| crystal | symmetry | system | functional | remark | result | measured |
|---|---|---|---|---|---|---|
| ordered Cd$_{0.75}$Hg$_{0.25}$S | #156 | neutral missing S atom (V$_{S}$) (site 3 of 4), 32-atom supercell | DFT (PBEsol) | - | average outward breathing displacement of the defect's nearest neighbours -0.325 Å; displacement d$_{max}$ of the most displaced host atom 0.730 Å | - |
| Cr$_2$O$_3$ (chromic oxide) | #167 | neutral interstitial F (F$_{i}$), 40-atom supercell | DFT (PBEsol) | - | computed maximum bandgap in the neighbourhood of the Fermi energy 0.770 eV; computed ε(lowest unoccupied) − ε(highest occupied) 0.770 eV | undoped Cr2O3 (R-3c): band gap 3.3 eV (crystalline) |
| ordered Sn$_{0.5}$Si$_{0.5}$O$_2$ | #113 | N incorporated on the O sublattice (N$_{O}$) (4-fold site), 12.5% N doping | DFT (PBEsol) | - | a-axis lattice constant 4.489 Å; cell length c 6.000 Å; mean dopant–neighbour distance over the 4 closest atoms 2.069 Å; change in cell volume per atom 1.697 % | - |
| Al$_2$GaPAs$_2$ (100) surface | #44 | 8.0 Å thick | PET-MAD-S 1.6+D3(BJ) (machine-learned potential) | - | surface energy γ 0.99 J m-2 | - |
| V3CN2 | P-3m1 | - | DFT (PBE) | - | a-axis lattice constant 2.913 Å; cell length c 7.217 Å | - |
| ZrSi2-type hafnium digermanide | - | neutral missing Ge atom (V$_{Ge}$) (8-fold site), 30-atom supercell | TPSS | - | electronic density of states near the Fermi level (within about 0.4 eV) 0.273 states/eV per atom | - |
| HgGeSe$_2$ | #31 | - | HSE06 hybrid DFT | doubtful: the k-points may have missed a band edge, or a crossing of bands | computed band gap E$_g$ 1.00 eV | - |
| YNbO$_4$ (yttrium orthoniobate) | #13 | W incorporated on the Nb sublattice (W$_{Nb}$), 1 out of 4 | DFT (PBEsol) | - | a-axis lattice constant 5.093 Å; cell length b 5.412 Å; cell length c 5.272 Å; mean dopant–neighbour distance over the 4 closest atoms 1.906 Å; change in cell volume per atom 0.142 % | - |
| wurtzite cadmium(II) telluride (10-10) surface | - | 16.1 Å thick | DFT (PBE) | - | ionisation energy 5.30 eV | CdTe (F-43m): ionisation energy 5.8 eV |
| SbNbCl$_8$ | #3 | - | MACE-MPA-0+D3(BJ) (machine-learned potential) | - | mean atomic volume 29.2 Å³ per atom | - |
| CdCl2-type NiCl2 | R-3m | sheet, 3 layers | LDA+U | - | ionisation energy 7.71 eV | - |
| PbGe$_3$Te$_4$ | #8 | - | revPBE | - | computed band gap E$_g$ 0.62 eV | - |
| Cs2SnCl6 | I4/mmm | - | PBE+D3 | doubtful | m$_h$* (harmonic average over directions) 1.696 m₀ | - |
| CdAs$_2$O$_6$ (cadmium metaarsenate) | #162 | (11-20) slab, 4.9 Å thick | SevenNet-l3i5+D3(BJ) (machine-learned potential) | - | surface energy γ 0.97 J m-2 | - |
| Ni$_2$SiO$_4$ (nickel(II) orthosilicate) | #227 | - | MS2 | - | computed maximum bandgap in the neighbourhood of the Fermi energy 2.222 eV; computed ε(lowest unoccupied) − ε(highest occupied) 2.222 eV | - |
| SnHf$_2$S$_6$ | #12 | - | DFT-LDA | - | m$_h$* (harmonic average over directions) 0.898 m₀ | - |
| LuRbSe$_2$ (11-20) surface | #166 | 6.2 Å thick | DFT (PBE) | - | E$_{vac}$ − E$_{CBM}$ 2.52 eV | - |
| Si$_2$GeN$_4$ | #74 | neutral missing Si atom (V$_{Si}$) (6-fold site), 28-atom supercell, elemental reference states | r²SCAN+D3(BJ)-ATM | - | defect formation enthalpy ΔH$_f$ 9.17 eV | - |
| Cu (copper) | - | - | PBEsol+D3(BJ) | - | electronic density of states near the Fermi level (within about 0.2 eV) 0.291 states/eV per atom; average band velocity magnitude at E$_F$ 11.82 10⁵ m/s | - |
| rocksalt lutetium mononitride (001) surface | - | 7.1 Å thick | PBE+rVV10L | - | E$_{vac}$ − E$_{CBM}$ 3.00 eV | - |
| Bi$_2$O$_2$Se (bismuth oxyselenide) | #139 | (101) slab, 7.5 Å thick | HSE06@PBE | - | computed E$_g$ (direct) 2.604 eV | - |
| TiHfSi$_3$Ge | #8 | Mo incorporated on the Ti sublattice (Mo$_{Ti}$) (site 1 of 2), 1 out of 4 | optB88-vdW | - | electronic density of states near the Fermi level (within about 0.4 eV) 0.383 states/eV per atom | - |
| ZrHfSe$_2$Te$_2$ | #156 | neutral interstitial Li (Li$_{i}$), 24-atom supercell, elemental reference states | PET-OMat-S (machine-learned potential) | doubtful: it includes the strain energy of another functional's geometry | defect formation enthalpy ΔH$_f$ -1.37 eV | - |
| 2H-WSSe | #186 | ultrathin sheet, layer count 4 | DFT-LDA | - | cleavage energy E$_{cl}$ 0.28 J m-2 | - |